Computed values

[r2SCAN] HfN (Fm-3m), Ge migration by the vacancy mechanism, on Hf's site, paired with a vacancy of Hf, rich limits set by the pure elements or spontaneous vacancies, ignoring other compounds (remark: this method missed its lab check; diffusion in real samples may be far faster): Q with thermal equilibrium vacancies (Hf-rich limit) = 3.87 eV, Q with thermal equilibrium vacancies (N-rich limit) = 2.98 eV
[r2SCAN+rVV10] amorphous InGaZnO4 with 6.9 × 10¹⁴ OH groups/cm², reaction OH* + H2S → SH* + H2O (surface group's replacement), periodic cell with a 1.16 nm² cross section (remark: one patch of a glass that a learned potential made; other bonds change too): zero-point contribution to the reaction energy, with reactants and products each at infinite separation = 0.05 eV
[HSE06] beta-Ga2O3, nearest-neighbor Ca_{Ga}–Fe_{Ga} pair, minimum-energy configuration at every charge state (remark: the supercell may bias an open shell's anisotropy; not checked against measurements): dΔE_f/dε for (001) in-plane biaxial strain (positive in tension), q = +1, εF = 0 at the VBM = -171 meV/%, ∂E_form/∂ε for [100] uniaxial loading with free lateral relaxation, tensile strain positive, charge +1, Fermi energy at the VBM = -25 meV/%
[r2SCAN] substitutional Co on Ni sites at the (111) twin boundary of MnP-type NiSi, most open Ni substitutional site, solute coverage 1/1.14 nm⁻² (remark: not checked against measurements): solute binding energy relative to a substitutional site in bulk NiSi, negative if bound = 0.25 eV
[r2SCAN] interstitial H in amorphous In-Ga-Sn-O with an In:Ga:Sn atomic ratio of 4:1:1, charge state q = -1, hydroxyl with r(O–Sn) = 2.07, 2.11 Å and r(H···O) = 2.38 Å to the next O (remark: a learned potential made the glass; this method's wavenumbers just missed their lab check): harmonic wavenumber of the O–H stretching mode = 3582 1/cm, O–H bond distance = 0.975 Å, QTAIM charge of H = 0.62 e
[ωB97M-V//ωB97X-D3(BJ)] the gas-phase ligand exchange TiCpCl3 + AlH3 → TiHCl3 + AlH2Cp (remark: not checked against measurements; one step's saddle wasn't found in DFT): ΔHTS (298 K, singlet, step 1 of 2, vs. separated reactants) = 28.4 kJ/mol
[PBEsol on HSE06 geometries] ZrHfO4 (Pc), nearest-neighbor Sr_{Hf}–Sr_{Hf} pair, polar orthorhombic phase, Hf and Zr in alternate (001) planes, charge -1, spin 1/2, about C1 symmetry, nucleus: Sr with 8 O at 2.22 to 2.70 Å, part of the defect, 2.28 Å from the atom with the most spin (remark: this charge is never the stable one; the isotropic part lacks core polarization): ⁸⁷Sr Fermi contact constant a = -15.2 MHz, b(⁸⁷Sr) (hyperfine convention A∥ = a + 2b) = -8.51 MHz
[HSE06 on r2SCAN geometries] amorphous In-Ga mixed oxide with a molar In-to-Ga ratio of 1:2, O atom (bonded to 1 In and 2 Ga; 3.28 Å from the defect) at an O vacancy holding one H (charge +1; as H on metal; the missing O was bonded to 3 Ga; nearest metals Ga at 1.9 Å, Ga at 2.3 Å, Ga at 2.7 Å, Ga at 2.9 Å and Ga at 2.9 Å) (remark: such values missed their lab check; a learned potential made the glass): ¹⁷O C_Q = -5.29 MHz